Simulation summary

r²SCAN+D4 run on Nb2Te (001) surface (space group P4/nmm, No. 129) finished: workfunction = 3.9 eV
DFT (r2SCAN) run on V5Ge3 (space group I4/mcm), (001) surface finished: workfunction = 4.0 eV
DFT (r2SCAN) run on SrPd2Tl2 (012) surface (space group Pnma, No. 62) finished: workfunction = 3.4 eV
DFT (r2SCAN) run on CaIrGe2 (103) surface (space group Immm, No. 71) finished: workfunction = 3.7 eV
DFT (r2SCAN) run on Fe7Ga (114) surface (space group I4/mmm, No. 139) finished: workfunction = 4.8 eV
DFT (r2SCAN) run on Pd3Ag2S (100) surface (space group P4132, No. 213) finished: workfunction = 4.8 eV
DFT (r2SCAN) run on Ni8Si2P (space group C2/m), (201) surface, no spin finished: workfunction = 4.6 eV
DFT (r2SCAN) run on alpha-zirconium monosilicide (210) surface (space group Pnma, No. 62) finished: workfunction = 4.1 eV
DFT (r2SCAN) run on CaPt2Ge2 (space group P4/nmm), (100) surface finished: workfunction = 4.0 eV
DFT (r2SCAN) run on lithium monosilicide (211) surface (space group I41/a, No. 88) finished: workfunction = 3.4 eV
DFT (r2SCAN) run on MnCoAl2 (103) surface (space group P4/mmm, No. 123) finished: workfunction = 4.4 eV
DFT (r2SCAN) run on V2MoRe (111) surface (space group Fm-3m, No. 225) finished: workfunction = 3.8 eV
DFT (PBEsol) run on BaCu2Ga (0001) surface (space group R-3m, No. 166) finished: workfunction = 1.9 eV
DFT (r2SCAN) run on Ca2Pd3 (space group Cmce), (001) surface finished: workfunction = 2.9 eV
DFT (r2SCAN) run on Nb5Ru (space group Cmmm), (151) surface finished: workfunction = 4.1 eV
DFT (r2SCAN) run on HfZr2C2 (131) surface (space group C2/c, No. 15) finished: workfunction = 3.5 eV
DFT (r2SCAN) run on Hf2Ir6H (111) surface (space group Fm-3m, No. 225) finished: workfunction = 4.9 eV
DFT (r2SCAN) run on TiMn8Ni9Al18 (10-1) surface (space group C2/m, No. 12) finished: workfunction = 4.5 eV
DFT (r2SCAN) run on Nb4NiGa (space group P4/mcc), (101) surface, no spin finished: workfunction = 4.1 eV
DFT (r2SCAN) run on Rh5B4 (10-18) surface (space group P63/mmc, No. 194) finished: workfunction = 4.8 eV
DFT (r2SCAN) run on Hf2RuOs (331) surface (space group Fm-3m, No. 225) finished: workfunction = 4.1 eV
DFT-LDA run on ZrTi2 (20-21) surface (space group P6/mmm, No. 191) finished: workfunction = 3.5 eV
r²SCAN+rVV10 run on CuSbSe (301) surface (space group Pnma, No. 62) finished: workfunction = 4.8 eV
DFT (r2SCAN) run on SrMgPd (001) surface (space group Pnma, No. 62) finished: workfunction = 2.5 eV